Calculated properties

Q: What does DFT-r2SCAN give for an arsenic-for-tellurium substitution (next to 3 Cd and 3 Mg) in rhombohedral ordered Cd0.2Mg0.8Se0.2Te0.8 (space group R-3m, no. 166) (substitution level 1/12)?
A: The cell parameter a is 4.122 Å, the c is 51.22 Å, the ⟨d⟩ from the doped site to its 6 NNs is 2.768 Å and the ΔV_atom/V_atom is -1.633 %.

Task: estimate the DFT-PBEsol result for a slab model of the (110) surface of cadmium monoxide (CdO) (thickness t ≈ 8 Å).
Answer: cell parameter a 3.328 Å, lattice parameter b 4.707 Å and average nearest-neighbour interatomic distance 2.275 Å